Calculated properties

When gaseous NHBr2 (name: dibromoamine) is calculated with G0W0@ωB97X-D3(BJ)//ωB97X-D3(BJ) (remark: not checked against measurements), the binding energy of occupied level 8, counted from the highest, with levels of like energy grouped is 23.0 eV, the binding energy of occupied level 9, counted from the highest, with levels of like energy grouped is 25.0 eV and the binding energy of occupied level 10, counted from the highest, with levels of like energy grouped is 29.1 eV.
When the N<sub>O</sub>-Na<sub>Mg</sub> associate in MgO (charge 0, spin 1, about C2v symmetry, nucleus: Na with 5 O at 2.15 to 2.22 Å and 1 N at 2.24 Å, part of the defect, 2.24 Å from the atom with the most spin) is calculated with r2SCAN on HSE06 geometries, the ²³Na quadrupolar coupling constant C<sub>Q</sub> is 1.86 MHz and the atomic spin population (Voronoi partitioning) is 0.020 electrons.
When a bilayer of GaSe-type Ga2SeTe (Te-Ga-Ga-Se from the bottom) on SnSe2 in AbC CaaC stacking (sites labeled bottom to top, uppercase for anions and lowercase for cations, strained to the same lattice parameter) is calculated with optB86b-vdW (remark: not checked against measurements; rough, as the gap is nearly or fully closed), the electrostatic potential difference (vacuum above minus vacuum below) is 133.4 mV.
When the elementary step H<sub>2</sub>* → 2H* on Ru(0001) with a Cl precoverage of 6.9 × 10¹⁴ atoms/cm² (1.02 nm² of surface per periodic cell) is calculated with RPBE//rev-vdW-DF2, the activation energy from the adsorbed reactant is 0.43 eV and the E<sub>a</sub>,rev (from separately adsorbed products) is 0.65 eV.
When an Ni atom dissolved interstitially in amorphous TiSi<sub>2</sub>O<sub>6</sub> (in charge state +2, mean value across supercells) is calculated with PBEsol on r2SCAN geometries (remark: not checked against measurements; a learned potential made the glass), the overall barrier to travel 10 Å from the most stable position is 1.49 eV.
When the band of the Si-O stretch of OH bonded to Si (mixed with the bend of OH bonded to Si; motion of the slab's own bonds; the lower in wavenumber of 2 such; one mode per cell) at the reacting site before the step O-H* + (O)2MoCl3* → (O)3MoCl2* + HCl (earlier: MoCl5 binds at O-H and loses Cl as HCl, then the grafted group loses Cl as HCl to another O-H) on amorphous SiO<sub>2</sub> with a surface OH density of 4.1 nm⁻² (cell covering 1.5 square nanometres) is calculated with DFT-PBEsol (remark: such values missed their lab check in r2SCAN+rVV10; one small patch, and a learned potential made the glass), the harmonic vibrational frequency is 872 1/cm.
When the band of the antisymmetric Ge-H stretch of GeH3 bonded to Si (2 modes per cell) at the reacting site after the step Ge2H6(g) → GeH3* + GeH3* (at two top atoms that face each other across a trough (bare Si and bare Si)) on Si(110) with adsorbed H covering the rest of the surface (cell covering 1.3 square nanometres) is calculated with rev-vdW-DF2 (remark: the product may have lower forms), the mean harmonic wavenumber weighted by IR intensity is 2086 1/cm.
We ran optB88-vdW//rev-vdW-DF2 on the reaction Co(acac)* + H* → Co* + Hacac* on Co/Si-terminated CoSi2(110) (Hacac: acetylacetone (enol), acac: acetylacetonate) (remark: the same calculation in rev-vdW-DF2 missed its lab check; the saddle is only one stage's, and another may be higher; DFT didn't follow the whole path) and found that its barrier height from the separately adsorbed reactants is 1.51 eV.
When Tb:ZrO<sub>2</sub> in the antipolar Pbca phase, 6.25 cation% Tb, with compensating V_O on 1.56% of O sites (σ = 0, single SQS configuration, Zr<sub>30</sub>Tb<sub>2</sub>O<sub>63</sub>) is calculated with DFT-r2SCAN (remark: not checked against measurements), the E − E_Pca2_1 is -4.2 meV per formula unit.
We ran DFT-r2SCAN on BAs in No. 216 (constant hydrostatic P = 8 GPa, tension ∥ [100], other σ<sub>ij</sub> relaxed, σ and ε referenced to the state under P alone) and found that its B-As bond length (most elongated bond of this type) under a tensile strain of 27.5% is 2.210 angstrom, its B-As bond length (most elongated bond of this type) under a tensile strain of 30% is 2.228 angstrom, its B-As bond length (most elongated bond of this type) under a tensile strain of 32.5% is 2.243 angstrom, its B-As bond length (most elongated bond of this type) under a tensile strain of 35% is 2.258 angstrom and its B-As bond length (most elongated bond of this type) under a tensile strain of 37.5% is 2.267 angstrom.
When Ta<sub>Al</sub> in zinc blende AlP (charge state +2) is calculated with DFT-PBEsol (remark: from a small supercell, whose images affect the defect strongly), the isotropic on-site force constant of Ta is 18.9 eV/Å².
When the reaction Al(C2H5)2* + CuCl* → Al(C2H5)2Cl* + Cu* on Al/Cu-terminated η2-CuAl(001) (axes b < c < a) is calculated with harmonic transition-state theory on optB88-vdW//rev-vdW-DF2 (remark: the same calculation in rev-vdW-DF2 missed its lab check on barriers; the path's real top is probably higher; only an estimate, as no saddle converged), the base-10 logarithm of the per-site forward rate constant in s⁻¹ at 200 °C and unit coverages is 7.3, the base-10 logarithm of the per-site forward rate constant in s⁻¹ at 300 °C and unit coverages is 8.3, the base-10 logarithm of the per-site forward rate constant in s⁻¹ at 400 °C and unit coverages is 8.9 and the lg(k<sub>rev</sub>/s⁻¹) at 300 °C, site-normalised, unit coverages is 8.3.
When O diffusion along the coincidence interface of Mo(110) with Si-terminated 3C-SiC(111) (6:5 coincidence cell, rotation angle 19.5°, SiC strained by 2.3% and 0.2%) is calculated with DFT-PBEsol (remark: the same calculation in r2SCAN missed its lab check; an idealized interface), the energy change on segregation from the lowest-energy site in bulk Mo (negative if energetically favourable) is -2.04 eV.
We ran r2SCAN+rVV10 on free-standing wz-ZnO(0001) (bulk space group P6_3mc, thickness of 6 cation layers) (2×2 slab, positive and negative faces covered with OH⁻ and H⁺, respectively, at 4 per 36 Å² each) (remark: not checked against measurements; unsure, as the film's gap is nearly or fully closed in r2SCAN+rVV10; without spin, though a triplet is lower in r2SCAN+rVV10; some molecules are loosely bound and turn easily; sensitive to the arrangement of H) and found that its E<sub>vac</sub> at the face with positive polarisation charge referenced to E<sub>vac</sub> at the face with negative polarisation charge is -0.05 eV.
We ran r2SCAN with half a core hole on an O atom (neighbours Zn at 1.90 Å (which has 3 O), In at 2.11 Å (5 O), In at 2.14 Å (6 O), In at 2.46 Å (6 O); 2.28 Å from the defect) at an O vacancy (charge +2; the missing O was bonded to 2 In and 1 Zn; nearest metals In at 2.3 Å, Zn at 2.4 Å, In at 2.6 Å, Zn at 2.9 Å and In at 3.1 Å) in amorphous indium gallium zinc oxide with an atomic ratio of In:Ga:Zn = 4:1:1 (spectral broadening 1 eV, measured ZnO peak used as the energy calibration standard) (remark: such values missed their lab check; a learned potential made the glass) and found that its X-ray absorption onset E<sub>onset</sub> at the O K edge (0.25 Mb criterion) is 531.35 eV, its O K-edge absorption centroid position in the 528–548 eV window is 538.58 eV, its oxygen K-edge absorption peak energy (1st of 2 peaks) is 533.4 eV and its O K-edge XAS peak position (peak 2 of 2) is 538.0 eV.
We ran DFT-PBEsol on the band of the symmetric Mo-O stretch of O bonded to Mo and Rh (one mode per cell) at the reacting site after the step MoO2Cl2 → MoO2Cl* + Cl* on bare Rh(111) (1.0 nm² cell) (remark: such values missed their lab check in r2SCAN+rVV10; the product may have lower forms) and found that its harmonic vibrational frequency is 808 1/cm.